DFT results

AgK2Cs3Sb2 in R-3m by LDA (remark: doubtful) → harmonic mean of the directional hole effective masses 1.130 m₀
AlFe6Ge in P-6m2, neutral point defect Ge_{Fe} (site 2 of 2), 24-atom supercell, elemental reference states by PBEsol → E_f 0.4 eV
WC-type molybdenum monocarbide, point defect Sn_{Mo}, 1 out of 18 by r2SCAN → density of states N(E) averaged over approximately E_F ± 0.4 eV 0.277 states/eV per atom
Ni6PdFe2, film, in (001) orientation,, approximately 7 Å thick, indexed in the unit cell of the ordered structure by r2SCAN → density of states N(E) averaged over approximately E_F ± 0.2 eV 1.021 states/eV per atom, spin polarisation near the Fermi level -73.62 %, largest atomic spin magnetic moment 3.122 Bohr magnetons
SnMgPAs in Cc, (010)-oriented surface, t_film = 8.5 Å by HSE06 → mean distance to the closest neighbouring atom 2.505 Å, slab thickness between the outermost nuclei 6.979 Å, shortest nearest-neighbor distance 2.387 Å
Mo2Ti3WC6 in C2/m, (100)-oriented surface, t_film = 4.6 Å by r2SCAN → surface energy γ 3.3 J m-2
LaCN2F in Cmcm, point defect P_{N}, 1 out of 20 by DD-RSH-CAM → calculated largest E_g near the Fermi energy 4.408 eV, calculated HOMO-LUMO energy gap ΔE_HL 4.408 eV
PbSr4S5 in I4/mmm, (100)-oriented surface, t_film = 8.4 Å by GAM → EA 2.5 eV
B1 strontium monosulfide, neutral point defect Sr_{i}, 32-atom cell, S-rich growth conditions by MS0 (remark: doubtful: it includes the strain energy of another functional's geometry) → E_f 10.0 eV
PdPt2Fe3, film, in (101) orientation,, t_film ≈ 10 Å, surface ∥ parent {301}_tet, Ag replacing the outermost Pt by PBEsol+DMFT → largest screened d-shell local moment in the paramagnetic phase 2.847 Bohr magnetons, largest unscreened (instantaneous) d-shell local moment 2.964 Bohr magnetons
Ru2Cr in P6_3/mmc, (10-10)-oriented surface, t_film = 10.7 Å by r2SCAN (remark: doubtful) → magnetic moment 0.2 Bohr magnetons per atom
IrV2C in R3m by PBEsol → bulk elastic modulus 296 GPa
Y2AlGaO6 in P21/c by HLE16 → harmonic mean of the directional hole effective masses 1.391 m₀
CrCoCu2O4 in C2/m, vanadium substitutional on Cr, 1 out of 4 by HSE06 → lattice parameter along the a axis 5.026 Å, lattice parameter b 2.912 Å, c-axis length 11.35 Å, average of the 6 shortest interatomic distances from the doping site 1.990 Å, change in cell volume per atom 0.359 %
SnPb2SeTe2 in P3m1 by PET-MAD-S 1.6 (machine-learned potential) → Voigt–Reuss–Hill shear modulus 20.94 GPa, VRH-averaged elastic modulus E 53.80 GPa, elastic tensor component C11 68.18 GPa, elastic tensor component C12 23.75 GPa, elastic tensor component C13 33.21 GPa, elastic tensor component C33 58.03 GPa
L12 AgPd3, (111)-oriented surface, t_film = 11.3 Å by HSE06 (remark: doubtful: it includes the strain energy of another functional's geometry) → surface energy γ 1.2 J m-2
Mg2RaS3 in Immm, (010)-oriented surface, t_film = 5.2 Å by PET-MAD-S 1.6 (machine-learned potential) → surface energy γ 0.5 J m-2
MoMnInScO6 in R3 by PBEsol → magnetic moment 0.7 Bohr magnetons per atom
Y2HfRh2 in P4/mbm, (100) surface, 6.9 Å film by PBEsol → density of states N(E) averaged over approximately E_F ± 0.2 eV 1.113 states/eV per atom
TaAu2Cu, (110) film, about 8 Å thick, with Ag for the outermost Au by TM → work function 4.3 eV
Ga2Sr3As4 in C2/m, point defect Cd_{Ga}, 1 out of 6 by PBEsol → density of states N(E) averaged over approximately E_F ± 0.4 eV 0.212 states/eV per atom
Ta2Hf3S3Se7 in P3m1, neutral point defect v_{Ta} (site 2 of 2), calculated in a cell of 45 atoms by optB88-vdW → density of states N(E) averaged over approximately E_F ± 0.4 eV 0.257 states/eV per atom
ordered Cd0.5Zn0.5S0.5Se0.5 in Pm, (010)-oriented surface, t_film = 6.0 Å by Stillinger-Weber (force field) → surface energy γ 0.9 J m-2
ordered Ga0.6Al0.4As0.6Sb0.4 in C2, point defect Se_{As} (next to 4 Al), 1 out of 9 by MS0 → calculated largest E_g near the Fermi energy 0.462 eV, calculated HOMO-LUMO energy gap ΔE_HL 0.000 eV